formula & symmetry & case & theory & result \\
\hline
tetragonal Co9Ge4B2 & I-42m, No. 121 & - & DFT (r2SCAN) & calculated band gap 0.00 eV \\
orthorhombic Cu49TcGe6 (001) & Pmm2, No. 25 & - & RPBE & adsorption energy of H by RPBE -0.29 eV; adsorption energy of OH by RPBE -0.51 eV; adsorption energy of H less that of OH by RPBE 0.22 eV \\
tetragonal Ba4Te3Br & I4/mmm, No. 139 & neutral Br vacancy (V_Br), Br-rich & r2SCAN+rVV10 & formation energy 4.33 eV \\
monoclinic Ir8Sc7K15O30 & C2/m, No. 12 & gap: HSE06, wavelength: 589, thickness: 500 & r2SCAN with independent particles and HSE06's gap, at 589 nm & refractive index at 589 nm, if that lies below the direct gap 2.12; birefringence at 589 nm, if that lies below the direct gap 0.193 \\